{"compound": "TiIr3SiGe", "space_group": "P-6m2", "method": "mBEEF", "remark": "doubtful: it includes the strain energy of another functional's geometry", "formation enthalpy [eV atom⁻¹]": -0.11}
{"compound": "monoclinic ReS2Se2W", "space_group": "Pm, No. 6", "method": "HSE06+D3(BJ)", "remark": "doubtful: it includes the strain energy of another functional's geometry", "formation enthalpy [eV atom⁻¹]": -0.59}